Simulation summary

formula & system & theory & remark & result \\
\hline
wurtzite GaN with La on 8.33% of the cation sites & (0001) film at -3% biaxial strain, one quasi-random Ga44La4N48 cell, single domain & DFT (LDA) & not checked against measurements & elastic modulus C11 337 GPa; elastic modulus C12 172 GPa; elastic modulus C13 127 GPa; elastic modulus C33 384 GPa; elastic modulus C44 70 GPa \\
yttrium-doped wurtzite GaN (16.7% of cation sites) & (0001)-oriented film at -1% biaxial strain, single Ga$_{40}$Y$_{8}$N$_{48}$ special quasirandom structure, monodomain & r2SCAN+rVV10 & not checked against measurements & elastic modulus C11 297 GPa; elastic modulus C12 144 GPa; elastic modulus C13 119 GPa; elastic modulus C33 301 GPa; elastic modulus C44 72 GPa \\
Y- and W-codoped o-Hf$_{0.5}$Zr$_{0.5}$O$_{2}$ (Pca2₁), Y at 12.5% and W at 6.25% of the cation sublattice & fully relaxed, one Hf$_{13}$Zr$_{13}$Y$_{4}$W$_{2}$O$_{64}$ special quasirandom structure (SQS), single-domain, x_1 along the long axis and x_3 along P, with P referenced to fluorite & r2SCAN+rVV10 & not checked against measurements & elastic modulus C11 324 GPa; elastic modulus C22 363 GPa; elastic modulus C33 359 GPa; elastic modulus C23 119 GPa; elastic modulus C13 97 GPa; elastic modulus C12 124 GPa \\
polar orthorhombic (Pca21) Hf0.5Zr0.5O2 with Ca on 3.12% of the cation sites and compensating vacancies on 1.56% of the O sites & stress-free, one quasi-random Zr16Hf15CaO63 cell, single domain, axis 1 the long one and 3 along the polarization as counted from fluorite & r2SCAN+rVV10 & not checked against measurements & elastic modulus C11 378 GPa; elastic modulus C22 388 GPa; elastic modulus C33 384 GPa; elastic modulus C23 128 GPa; elastic modulus C13 118 GPa; elastic modulus C12 150 GPa \\
ytterbium-doped wurtzite AlN (16.7% of cation sites) & unstressed single-domain crystal, disorder represented by a single Al$_{40}$Yb$_{8}$N$_{48}$ quasirandom cell & r2SCAN+rVV10 & not checked against measurements & elastic modulus C11 330 GPa; elastic modulus C12 142 GPa; elastic modulus C13 122 GPa; elastic modulus C33 289 GPa; elastic modulus C44 102 GPa \\
Hf$_{0.5}$Zr$_{0.5}$O$_{2}$ (Pca2₁) doped with Ti at 9.38% of the cation sublattice & fully relaxed, one Zr$_{15}$Hf$_{14}$Ti$_{3}$O$_{64}$ special quasirandom structure (SQS), single-domain, x_1 along the long axis and x_3 along P, with P referenced to fluorite & DFT (LDA) & not checked against measurements & elastic modulus C11 355 GPa; elastic modulus C22 391 GPa; elastic modulus C33 372 GPa; elastic modulus C23 122 GPa; elastic modulus C13 98 GPa; elastic modulus C12 137 GPa \\
wurtzite-structure AlN containing 16.7 at.% magnesium and 16.7 at.% hafnium relative to total cations & (0001)-oriented film at -2% biaxial strain, single Al$_{32}$Mg$_{8}$Hf$_{8}$N$_{48}$ special quasirandom structure, monodomain & r2SCAN+rVV10 & not checked against measurements & elastic modulus C11 333 GPa; elastic modulus C12 156 GPa; elastic modulus C13 124 GPa; elastic modulus C33 285 GPa; elastic modulus C44 87 GPa \\
polar orthorhombic (Pca21) ZrO2 & (011) film at +2% biaxial strain, single domain, axis 1 the long one and 3 along the polarization as counted from fluorite & r2SCAN+rVV10 & not checked against measurements & elastic modulus C11 276 GPa; elastic modulus C22 354 GPa; elastic modulus C33 356 GPa; elastic modulus C23 109 GPa; elastic modulus C13 69 GPa; elastic modulus C12 98 GPa \\
wurtzite-structure AlN containing 4.17 at.% strontium and 4.17 at.% titanium relative to total cations & unstressed single-domain crystal, disorder represented by a single Al$_{44}$Sr$_{2}$Ti$_{2}$N$_{48}$ quasirandom cell & r2SCAN+rVV10 & not checked against measurements & elastic modulus C11 362 GPa; elastic modulus C12 140 GPa; elastic modulus C13 113 GPa; elastic modulus C33 334 GPa; elastic modulus C44 108 GPa \\
lutetium-doped wurtzite GaN (16.7% of cation sites) & unstressed single-domain crystal, disorder represented by a single Ga$_{40}$Lu$_{8}$N$_{48}$ quasirandom cell & r2SCAN+rVV10 & not checked against measurements & elastic modulus C11 303 GPa; elastic modulus C12 136 GPa; elastic modulus C13 116 GPa; elastic modulus C33 296 GPa; elastic modulus C44 81 GPa \\
wurtzite-structure Al$_{0.67}$Sc$_{0.33}$N containing 2.08 at.% magnesium and 2.08 at.% hafnium relative to total cations & unstressed single-domain crystal, disorder represented by a single Al$_{30}$Sc$_{16}$HfMgN$_{48}$ quasirandom cell & DFT-r2SCAN & not checked against measurements & elastic modulus C11 305 GPa; elastic modulus C12 147 GPa; elastic modulus C13 131 GPa; elastic modulus C33 203 GPa; elastic modulus C44 102 GPa \\
polar orthorhombic (Pca21) HfO2 with Yb on 12.5% of the cation sites and compensating vacancies on 3.12% of the O sites & stress-free, one quasi-random Hf28Yb4O62 cell, single domain, axis 1 the long one and 3 along the polarization as counted from fluorite & DFT-PBEsol & not checked against measurements & elastic modulus C11 336 GPa; elastic modulus C22 375 GPa; elastic modulus C33 379 GPa; elastic modulus C23 131 GPa; elastic modulus C13 114 GPa; elastic modulus C12 145 GPa \\
polar orthorhombic (Pca21) HfO2 with N on 1.56% of the anion sites and F on 1.56% of the anion sites & stress-free, Hf32O62NF cell, single domain, axis 1 the long one and 3 along the polarization as counted from fluorite & DFT-r2SCAN & not checked against measurements & elastic modulus C11 390 GPa; elastic modulus C22 416 GPa; elastic modulus C33 414 GPa; elastic modulus C23 135 GPa; elastic modulus C13 112 GPa; elastic modulus C12 148 GPa \\
La,Al-codoped polar orthorhombic (Pca2_1) HfO$_{2}$ with La on 3.12% and Al on 3.12% of the cation sites and compensating vacancies on 1.56% of the O sites & fully relaxed, one Hf$_{30}$LaAlO$_{63}$ special quasirandom structure (SQS), single-domain, x_1 along the long axis and x_3 along P, with P referenced to fluorite & DFT-PBEsol & not checked against measurements & elastic modulus C11 358 GPa; elastic modulus C22 352 GPa; elastic modulus C33 349 GPa; elastic modulus C23 112 GPa; elastic modulus C13 103 GPa; elastic modulus C12 135 GPa \\
vacancy-compensated Zn-doped Pca2₁ ZrO$_{2}$, Zn on 6.25% of cation sites and vacancies on 3.12% of O sites & fully relaxed, one Zr$_{30}$Zn$_{2}$O$_{62}$ special quasirandom structure (SQS), single-domain, x_1 along the long axis and x_3 along P, with P referenced to fluorite & r2SCAN+rVV10 & not checked against measurements & elastic modulus C11 326 GPa; elastic modulus C22 367 GPa; elastic modulus C33 373 GPa; elastic modulus C23 129 GPa; elastic modulus C13 102 GPa; elastic modulus C12 132 GPa \\
polar orthorhombic (Pca21) HfO2 with Gd on 6.25% of the cation sites, Si on 3.12% of the cation sites and compensating vacancies on 1.56% of the O sites & stress-free, one quasi-random Hf29Gd2SiO63 cell, single domain, axis 1 the long one and 3 along the polarization as counted from fluorite & DFT (LDA) & not checked against measurements & elastic modulus C11 362 GPa; elastic modulus C22 387 GPa; elastic modulus C33 386 GPa; elastic modulus C23 133 GPa; elastic modulus C13 127 GPa; elastic modulus C12 149 GPa \\
cadmium-doped wurtzite ZnO (25% of cation sites) & (0001)-oriented film at +3% biaxial strain, single Zn$_{36}$Cd$_{12}$O$_{48}$ special quasirandom structure, monodomain & DFT-r2SCAN & not checked against measurements & elastic modulus C11 179 GPa; elastic modulus C12 108 GPa; elastic modulus C13 99 GPa; elastic modulus C33 129 GPa; elastic modulus C44 38 GPa \\
wurtzite-type AlN substituted with zinc on 18.8% of the cation sites and compensating nitrogen vacancies on 6.25% of the nitrogen sites & unstressed single-domain crystal, disorder represented by a single Al$_{39}$Zn$_{9}$N$_{45}$ quasirandom cell & DFT-r2SCAN & not checked against measurements & elastic modulus C11 320 GPa; elastic modulus C12 120 GPa; elastic modulus C13 98 GPa; elastic modulus C33 305 GPa; elastic modulus C44 94 GPa \\
Ga- and Ta-codoped o-Hf$_{0.5}$Zr$_{0.5}$O$_{2}$ (Pca2₁), Ga at 12.5% and Ta at 12.5% of the cation sublattice & fully relaxed, one Hf$_{12}$Zr$_{12}$Ga$_{4}$Ta$_{4}$O$_{64}$ special quasirandom structure (SQS), single-domain, x_1 along the long axis and x_3 along P, with P referenced to fluorite & r2SCAN+rVV10 & not checked against measurements & elastic modulus C11 256 GPa; elastic modulus C22 360 GPa; elastic modulus C33 377 GPa; elastic modulus C23 121 GPa; elastic modulus C13 67 GPa; elastic modulus C12 88 GPa \\
orthorhombic Pca2_1 Hf$_{0.5}$Zr$_{0.5}$O$_{2}$:Ca (3.12% of cation sites) with compensating vacancies on 1.56% and additional uncompensated vacancies on 3.12% of the O sites & fully relaxed, one Zr$_{16}$Hf$_{15}$CaO$_{61}$ special quasirandom structure (SQS), single-domain, x_1 along the long axis and x_3 along P, with P referenced to fluorite & r2SCAN+rVV10 & not checked against measurements & elastic modulus C11 377 GPa; elastic modulus C22 386 GPa; elastic modulus C33 380 GPa; elastic modulus C23 129 GPa; elastic modulus C13 118 GPa; elastic modulus C12 148 GPa \\
wurtzite-structure AlN with an overall cation-site La fraction of 25% and the dopants placed only in every other basal plane & single-domain configuration, supercell of Al$_{36}$La$_{12}$N$_{48}$, σ$_{ij}$ = 0 for all components & DFT-PBEsol & not checked against measurements & elastic modulus C11 220 GPa; elastic modulus C12 108 GPa; elastic modulus C13 92 GPa; elastic modulus C33 259 GPa; elastic modulus C44 30 GPa \\
HfO$_{2}$ (Pca2₁) doped with Si at 6.25% of the cation sublattice & (001) layer strained biaxially by -3%, random alloy modelled by a single Hf$_{30}$Si$_{2}$O$_{64}$ SQS, no domain walls, long axis as 1 and polarization direction as 3, fluorite taken as the nonpolar reference & DFT-PBEsol & not checked against measurements & elastic modulus C11 456 GPa; elastic modulus C22 374 GPa; elastic modulus C33 372 GPa; elastic modulus C23 160 GPa; elastic modulus C13 140 GPa; elastic modulus C12 206 GPa \\
beryllium-doped wurtzite ZnO (25% of cation sites) & unstressed single-domain crystal, disorder represented by a single Zn$_{36}$Be$_{12}$O$_{48}$ quasirandom cell & DFT-PBEsol & not checked against measurements & elastic modulus C11 234 GPa; elastic modulus C12 125 GPa; elastic modulus C13 109 GPa; elastic modulus C33 245 GPa; elastic modulus C44 49 GPa \\
wurtzite-structure AlN containing 16.7 at.% zinc and 16.7 at.% hafnium relative to total cations & (0001)-oriented film at +2% biaxial strain, single Al$_{32}$Zn$_{8}$Hf$_{8}$N$_{48}$ special quasirandom structure, monodomain & DFT (LDA) & not checked against measurements & elastic modulus C11 299 GPa; elastic modulus C12 133 GPa; elastic modulus C13 126 GPa; elastic modulus C33 208 GPa; elastic modulus C44 101 GPa \\